Formula	Space group	System	Theory	Vacuum work function [eV]
orthorhombic LaY2Te4	Cmcm, No. 63	(023) face	r²SCAN+rVV10	3.87
tetragonal Mg2VRh5B2	P4/mbm, No. 127	(311) face	DFT (PBEsol)	4.42
monoclinic Sr2Y3Te6	C2/m, No. 12	(131) face	r²SCAN+rVV10	3.06
A15 Nb3Au	-	(210) face	DFT (r2SCAN)	4.18